Computed values

Formula  Space group  Method  Crystallographic density D$_{x}$ [g cm⁻³]  Decomposition energy (negative if stable) [meV atom⁻¹]  Cohesive energy of the solid [eV atom⁻¹]  experiment
Pb$_{2}$CdTeO$_{6}$  P2$_{1}$/c  DFT-PBE  8.46  15  3.86  Pb2CdTeO6 (monoclinic): density = 8.932 g/cm³ (calculated from X-ray cell)